Simulation summary

YAlSe3 [Pm] was studied in r2SCAN+rVV10 and r2SCAN, where its phonon frequency ω of the mode with the highest Raman intensity equals 195 1/cm, its area fraction of the most intense Raman line in per cent equals 16, its Raman efficiency (strongest line) equals 250 ×10⁻⁹ per cm per sr, its total Raman scattering efficiency S equals 1600 ×10⁻⁹ per cm per sr and its average electronic dielectric constant equals 5.50.
PdP2 [C2/c] was studied in r²SCAN, where its phonon frequency ω of the mode with the highest Raman intensity equals 363 1/cm, its area fraction of the most intense Raman line in per cent equals 41, its Raman efficiency (strongest line) equals 11000 ×10⁻⁹ per cm per sr, its total Raman scattering efficiency S equals 26000 ×10⁻⁹ per cm per sr and its average electronic dielectric constant equals 18.50.